Computed values

r²SCAN ΔSCF predicts that a nearest-neighbor Ga_Si–Sb_Si pair in silicon (Si) (charge 0, atom: Sb with 3 Si at 2.55 Å and 1 Ga at 2.60 Å, part of the defect) (remark: such values missed their lab check, which had only other elements; one k-point can split like atoms by about 0.3 eV) has a Sb 3d XPS chemical shift vs. Sb on the Si site (q = +1) of -0.66 eV, an initial-state contribution to the Sb 3d core-level shift relative to substitutional Sb on the Si site in charge state +1 of -0.66 eV and a Sb 3d XPS shift due to final-state effects (referenced to antimony substituting for silicon in the +1 charge state) of 0.00 eV.